Computed values

Mo10AlSn (space group C2/m) by SCAN+rVV10 → density of states N(E) averaged over approximately EF ± 0.4 eV 0.791 states/eV per atom
SrNiGe3 (space group Fmm2) by TM → density of states N(E) averaged over approximately EF ± 0.4 eV 0.339 states/eV per atom
monoclinic La2YFe3Si6 (space group C2/m, #12), sheared by +3.38% between the [100] and [010] axes by vdW-DF3-opt1 → density of states N(E) averaged over approximately EF ± 0.4 eV 0.743 states/eV per atom, total energy per atom referenced to zero strain 4.249 meV per atom, shear stress 2.246 GPa
monoclinic AuSn2Bi (space group C2/m, #12) by PBEsol → density of states N(E) averaged over approximately EF ± 0.4 eV 0.515 states/eV per atom, highest Γ-point phonon frequency of the simulation cell 127.4 cm^-1
trigonal Pd9Cd2In (space group P-3m1, #164) by HSE12 → density of states N(E) averaged over approximately EF ± 0.4 eV 0.520 states/eV per atom, E_mix (ref. Pd3In and Pd3Cd, both Pm-3m) -1.257 meV per atom
monoclinic Sc3HfZr2Ni6 (space group C2/m, #12) by optB88-vdW → density of states N(E) averaged over approximately EF ± 0.4 eV 0.888 states/eV per atom
trigonal WTiSe3Te (space group P3m1, #156) by HSE06 → density of states N(E) averaged over approximately EF ± 0.4 eV 0.243 states/eV per atom
AlB2-type HfB2 (space group P6/mmm) by OFR2 → density of states N(E) averaged over approximately EF ± 0.4 eV 0.100 states/eV per atom